First-principles data

* bare GaAs(111)A-(2×2), neutral Zn atom on Ga's site, A = 1.66 nm² per surface cell: r2SCAN+rVV10 (remark: this method missed its lab check; a carrier lies partly on the slab's underside) segregation energy from the fifth atomic layer to the top atomic layer (negative if favourable) -0.24 eV, segregation energy E_seg in the third atomic layer relative to the fifth (negative if favourable) -0.10 eV
* H-passivated 4H-SiC(11-20), neutral Al atom on Si's site, A = 1.07 nm² per surface cell: HSE06-D3(BJ)//r2SCAN+rVV10 (remark: r2SCAN+rVV10 missed its lab check; its electronic state is in doubt) segregation energy from the fifth atomic layer to the top atomic layer (negative if favourable) 0.34 eV, segregation energy from the fifth atomic layer to the second atomic layer (negative if favourable) 0.10 eV, segregation energy E_seg in the third atomic layer relative to the fifth (negative if favourable) -0.01 eV, segregation energy from the fifth atomic layer to the fourth atomic layer (negative if favourable) 0.00 eV, segregation energy from the fifth atomic layer to the top atomic layer, with that site's H gone to the gas as ½ H2 (negative if favourable) -1.04 eV
* clean GaN(11-20), neutral O atom on N's site, 1.14 nm² cell: RPBE//r2SCAN+rVV10 (remark: r2SCAN+rVV10 missed its lab check; may include the trapping of the dopant's carrier) segregation energy from the fifth atomic layer to the top atomic layer (negative if favourable) -1.05 eV, segregation energy E_seg in the third atomic layer relative to the fifth (negative if favourable) -0.17 eV, segregation energy from the fifth atomic layer to the fourth atomic layer (negative if favourable) -0.02 eV
* H-covered 4H-SiC(11-20), neutral B atom on Si's site, 1.07 nm² cell: rev-vdW-DF2//r2SCAN+rVV10 (remark: r2SCAN+rVV10 missed its lab check; may include the trapping of the dopant's carrier) segregation energy from the fifth atomic layer to the top atomic layer (negative if favourable) -0.61 eV, segregation energy E_seg in the third atomic layer relative to the fifth (negative if favourable) 0.02 eV, segregation energy from the fifth atomic layer to the fourth atomic layer (negative if favourable) -0.01 eV, segregation energy from the fifth atomic layer to the top atomic layer, with that site's H gone to the gas as ½ H2 (negative if favourable) -1.83 eV